Simulation summary

- Zn-doped Si$_{3}$Ge (P-4m2, 2.08% of Si sites substituted, 7.5×10²⁰ cm⁻³), ordered alloy, periodic neutral dopants, site beside 2 Si and 2 Ge, undoped r2SCAN lattice, site symmetry mm2, no SOC: TASK on r2SCAN geometries (remark: not checked against measurements; another form is close in energy, and other methods may prefer it) doping-induced shift of the lowest VBM-derived level -0.777 eV, lowest-sublevel spectral weight of the split valence band edge E$_{v}$ 7 %, doping-induced shift of the second-lowest VBM-derived level 0.232 eV, spectral weight (SW) of the second lowest of the levels split from the top of the valence band 44 %, shift upon doping of the third-lowest split VB-edge level 0.291 eV, spectral weight of the third-lowest VBM-derived level 42 %
- SrTiO$_{3}$ in the cubic Pm-3m structure with 3.7% of the Sr atoms replaced by La (6.2×10²⁰ cm⁻³), periodic neutral impurities, r2SCAN lattice of the undoped host, spin-orbit coupling neglected: LAK on r2SCAN geometries (remark: not checked against measurements; forms that distort the whole host were lower) doping-induced shift of the lowest VBM-derived level -0.095 eV, lowest-sublevel spectral weight of the split valence band edge E$_{v}$ 8 %, doping-induced shift of the second-lowest VBM-derived level -0.031 eV, spectral weight (SW) of the second lowest of the levels split from the top of the valence band 91 %